Calculated properties

* rock-salt LaAs (Fm-3m): SevenNet-0 (machine-learned potential) isotropic aggregate V<sub>P</sub> 4.037 km/s, polycrystalline shear wave velocity 2.096 km/s, Debye temperature from elastic constants 226.1 K
* half-Heusler ScNiSb (F-43m): MACE-MPA-0 (machine-learned potential) isotropic aggregate V<sub>P</sub> 5.631 km/s, polycrystalline shear wave velocity 3.183 km/s, Debye temperature from elastic constants 394.9 K
* ScN (Fm-3m, No. 225), constrained to the InN lattice: SevenNet-l3i5 (machine-learned potential) isotropic aggregate V<sub>P</sub> 7.746 km/s, polycrystalline shear wave velocity 4.866 km/s, Debye temperature from elastic constants 677.2 K; vs lab value: unstrained ScN (Fm-3m): Debye temperature 721 K
* Mg3NiO4 (Pm-3m): CHGNet 0.3.0 (machine-learned potential) (remark: not the ground state) isotropic aggregate V<sub>P</sub> 7.322 km/s, polycrystalline shear wave velocity 4.027 km/s, Debye temperature from elastic constants 630.6 K